First-principles data

Task: estimate the r2SCAN+rVV10 result for a surface Ti atom (bonded to 5 O, and to O of the adsorbate; 0.7 Å below the adsorbate-free surface's top heavy atom) beside intact adsorbed iPrOH on bare (101) surface of anatase TiO$_{2}$ (surface coverage 0.86 nm⁻²).
Answer: length of the shortest titanium–oxygen bond 1.82 Å, largest bonded Ti–O distance 2.07 Å and d(Ti–O_ads) 2.20 Å